crystal	symmetry	case	functional	result
Rh5CuAl4	P4/mmm	-	hybrid DFT (HSE06)	computed band gap 0.00 eV
MnP-type nickel monogermanide	-	-2% uniaxial strain along [001]	DFT (r2SCAN)	density of states within about 0.2 eV of the Fermi level 0.279 states/eV per atom; energy relative to the unstrained cell 2.068 meV/atom; uniaxial stress, positive in tension -2.543 GPa